Calculations on Cl₄Cu₂Zn (I-42m, no. 121) with GFN1-xTB (tight binding) (remark: without LO-TO splitting) yield a highest zone-center phonon frequency of 260 cm⁻¹. With EAM (force field), we obtain for CoNi₂Ta (P4/mmm, no. 123) (remark: without LO-TO splitting) a highest zone-center phonon frequency of 291 cm⁻¹.